DFT results

O vacancy with added Se near the amorphous SiO2/amorphous InGaZnO4 interface, 1.3 Å into the a-InGaZnO4 from interface 1; HSE06 hybrid DFT (remark: one site in one model; a lower structure may be missing; the passivant doesn't stay bonded at the defect; includes a wider rearrangement of the stack; an unsure charge correction; not checked against measurements); passivation reaction energy (negative if exothermic) exchanging atoms with trigonal Se (Fermi level at mid-gap of amorphous InGaZnO4): -0.64 eV; reaction energy of defect + H2Se → passivated defect + H2 (negative if exothermic), Fermi level at mid-gap of amorphous InGaZnO4: -0.65 eV